Simulation summary

With DD-PBE0 on HSE06 geometries, we obtain for Se(O) in wurtzite zinc(II) oxide (charge +1, spin 1/2, about C1 symmetry, nucleus: Zn with 3 O at 1.92 to 1.93 Å and 1 Se at 2.49 Å, 2.49 Å from the atom with the most spin) a ⁶⁷Zn quadrupolar coupling constant CQ of 47.6 MHz and a N↑ − N↓ in the atom's Voronoi cell of 0.060 electrons. With PBEsol on HSE06 geometries, we obtain for a nearest-neighbor F(i)–Zn(Si) pair in diamond cubic silicon (space group Fd-3m) (charge +1, spin 1, about Cs symmetry, nucleus: Zn with 1 F at 2.09 Å and 3 Si at 2.42 to 2.44 Å, part of the defect, 2.44 Å from the atom with the most spin) (remark: the ground state is unsure; not fully relaxed; sensitive to the k-mesh) a ⁶⁷Zn quadrupolar coupling constant CQ of 31.8 MHz and a N↑ − N↓ in the atom's Voronoi cell of 0.155 electrons. With PBEsol on HSE06 geometries, we obtain for a nearest-neighbor V(Zn)–Mg(Zn) pair in IGZO (space group P2/m) (Ga and Zn ordered in rows, charge -1, spin 1/2, about C1 symmetry, nucleus: Zn with 4 O at 1.97 to 1.99 Å, 1.99 Å from the atom with the most spin) (remark: this charge is never the stable one) a ⁶⁷Zn quadrupolar coupling constant CQ of 8.13 MHz and a N↑ − N↓ in the atom's Voronoi cell of 0.009 electrons.